Computed values

When SnO2:Hf (P42/mnm, 4.17% of the Sn sublattice, [Hf] = 1.1×10²¹ cm⁻³) (neutral dopants in a periodic supercell, undoped r2SCAN lattice parameters, without SOC) is calculated with LAK on r2SCAN geometries (remark: not checked against measurements), the mean energy of the Hf d level in the conduction band (above the valence band edge) is 5.24 eV, the bottom of the Hf d level in the conduction band (above the valence band edge) is 5.05 eV, the top of the Hf d level in the conduction band (above the valence band edge) is 5.54 eV, the filling of the Hf d level in the conduction band is 0.0 % and the share on Hf of the Hf d level in the conduction band is 40 %.